Simulation summary

[PET-OMat-S (machine-learned potential)] Mn4Pd2AlBi (space group Cm, #8) (remark: not the ground state; without LO-TO splitting): highest zone-center phonon = 260 cm⁻¹
[PBE] MoGeSi (space group P4/mmm, #123), +0.75% biaxial strain in the (001) plane: density of states within about 0.2 eV of the Fermi level = 0.153 states/eV per atom, energy relative to the unstrained cell = 1.917 meV/atom, mean in-plane stress, positive in tension = 2.995 GPa
[GW (G0W0 from PBE)] rutile titanium dioxide (space group P42/mnm, #136): calculated band gap = 3.23 eV; vs expt.: band gap = 2.9 eV (rutile, indirect)
[SevenNet-0 (machine-learned potential)] manganese selenide (space group P63/mmc, #194): formation energy = -0.36 eV per atom; vs expt.: MnSe (α, Fm-3m): formation enthalpy = -177.9 kJ/mol, or -0.9219 eV/atom (298 K)